c-BN, nitrogen self-interstitial, charge 0, spin 1/2, about D2 symmetry, nucleus: B with 4 N at 1.56 to 1.58 Å, 2.87 Å from the atom with the most spin, mean of 4 alike by HSE06 => C$_{Q}$(¹¹B) -0.14 MHz, net unpaired spin inside the atomic Voronoi polyhedron 0.000 electrons
4H-SiC (P6$_{3}$mc), boron–hydrogen defect pair (B$_{\mathrm{Si}}$–H$_{\mathrm{i}}$), 4H polytype, charge -1, spin 1/2, on the hexagonal site of Si, about C3v symmetry, nucleus: B with 3 C at 1.66 to 1.67 Å and 1 H at 1.71 Å, part of the defect and with the most spin by HSE06 => C$_{Q}$(¹¹B) 1.61 MHz, asymmetry of the EFG tensor 0.00, net unpaired spin inside the atomic Voronoi polyhedron 0.333 electrons, site-projected net spin of s character (PAW sphere) 0.018 electrons, integrated p spin density inside the atomic PAW sphere 0.183 electrons
α-quartz SiO2 (P3221), B on Si's site next to P on Si's site, charge -1, spin 1/2, about C1 symmetry, nucleus: B with 4 O at 1.46 to 1.49 Å, part of the defect, 2.83 Å from the atom with the most spin by HSE06 (remark: this charge is never the stable one) => C$_{Q}$(¹¹B) 0.30 MHz, asymmetry of the EFG tensor 0.84, net unpaired spin inside the atomic Voronoi polyhedron -0.001 electrons, site-projected net spin of s character (PAW sphere) -0.001 electrons, integrated p spin density inside the atomic PAW sphere -0.002 electrons